HSE06 predicts that a film, in (101) orientation, of ZrTiAg (about 10 Å thick, with Au for the outermost Ag) has a calculated VBM–CBM gap of 0.00 eV.

r2SCAN gives Hf4GeSi in P4/mcc a calculated VBM–CBM gap of 0.00 eV.

r2SCAN predicts that Y2RhNiAl in Imm2 has a calculated VBM–CBM gap of 0.00 eV.

LDA predicts that the (10-10) surface of V2W in P-3m1 (7.3 Å film) has a calculated VBM–CBM gap of 0.00 eV.

r2SCAN predicts that the (100) surface plane of ordered PbS$_{0.6}$Se$_{0.4}$ in #12 (12.2 Å film) has a calculated VBM–CBM gap of 1.23 eV.

rVV10 predicts that a sheet of CdBr2 in R-3m (1 layer) has a calculated VBM–CBM gap of 3.00 eV.

r2SCAN+SOC predicts that Ti$_{4}$NbRu$_{5}$ in #123 has a calculated VBM–CBM gap of 0.00 eV.

r2SCAN predicts that a (100) film of HfMn2P2 (about 8 Å thick (on the ordered crystal's own axes), with Fe for the outermost Mn) (remark: doubtful) has a calculated VBM–CBM gap of 0.00 eV.

r2SCAN gives the (110) surface plane of VIrCoAl in #216 (8.3 Å film) (remark: doubtful) a calculated VBM–CBM gap of 0.00 eV.

LDA predicts that a sheet of RhBr3 in C2/m (1 layer) has a calculated VBM–CBM gap of 1.42 eV.

WC predicts that the (11-20) surface plane of HfPo in #194 (7.4 Å film) has a calculated VBM–CBM gap of 0.00 eV.

PBEsol predicts that Sr$_{2}$Pd$_{4}$P$_{3}$ in #119 has a calculated VBM–CBM gap of 0.00 eV.

HSE06 predicts that CoAsS in #31 has a calculated VBM–CBM gap of 0.79 eV. When CoAsS (cobaltite, Pca21) is measured, the band gap is 0.6 eV (298 K).

HISS predicts that the (11-20) surface plane of Cs$_{3}$K$_{2}$AuAs$_{2}$ in #166 (6.0 Å film) (remark: doubtful: the result may have an error that comes from the set-up or the analysis) has a calculated VBM–CBM gap of 0.22 eV.

HISS gives the (11-20) surface plane of RbCrSe$_{2}$ in #166 (7.6 Å film) a calculated VBM–CBM gap of 1.43 eV.

HSE06 gives a film, in (010) orientation, of Tl$_{4}$InI$_{5}$ (about 10 Å thick, with Au for the outermost In) a calculated VBM–CBM gap of 1.97 eV.

HSE06 gives the (11-20) surface plane of CsIF$_{6}$ in #148 (12.2 Å film) a calculated VBM–CBM gap of 5.44 eV.

HSE06 gives the (110) surface of MnPd3Ga2 in P4/mmm (4.4 Å film) a calculated VBM–CBM gap of 0.00 eV.

HSE06 predicts that Li$_{2}$B$_{2}$Se$_{3}$S in #5 has a calculated VBM–CBM gap of 2.89 eV.

r2SCAN gives the (110) surface plane of Cs$_{2}$LiFeCl$_{6}$ in #225 (10.6 Å film) (remark: not the ground state) a calculated VBM–CBM gap of 0.78 eV.

HSE06 predicts that a film, in (100) orientation, of Mn$_{2}$ZrGe$_{2}$ (about 8 Å thick (on the ordered crystal's own axes)) has a calculated VBM–CBM gap of 0.00 eV.

HSE06 predicts that the (001) surface plane of LaFeAl$_{4}$ in #51 (13.8 Å film) has a calculated VBM–CBM gap of 0.00 eV.

HISS gives Ag$_{2}$PbMnCl$_{6}$ in #148 a calculated VBM–CBM gap of 4.72 eV.

HSE06 predicts that Ba3Ag5 in Cmcm has a calculated VBM–CBM gap of 0.00 eV.